Computed values

r2SCAN+rVV10 gives LaBr2Cl [P21/m, monoclinic] a Cl NQCC (absolute value) of 8.97 MHz and a frequency of the uppermost Cl NQR line of 4.63 MHz.
r2SCAN predicts that Zr3NiPd3As4 [Pm, monoclinic] has an elastic modulus c11 of 183 GPa, an elastic modulus c12 of 101 GPa, an elastic modulus c13 of 91.5 GPa, an elastic modulus c22 of 210 GPa, an elastic modulus c23 of 109 GPa and an elastic modulus c33 of 239 GPa.
r2SCAN+rVV10 gives Pd(O2)Cl2 [P-1, triclinic] a magnetic moment of 0.00 μ_B/atom.
r2SCAN gives MgNbZnIn [Pmmm] a 4d-projected local density of states at the Fermi level per eV per niobium atom of 0.92, a 3d-projected local density of states at the Fermi level per eV per zinc atom of 0.009, a 5s-projected local density of states at the Fermi level per eV per indium atom of 0.003 and a 5p-projected local density of states at the Fermi level per eV per indium atom of 0.16.